## ordered InSbS$_{1.5}$Te$_{1.5}$ [R3m, No. 160]
r2SCAN+D3(BJ) results
lattice constant a: 4.046 Å
c lattice constant: 57.61 Å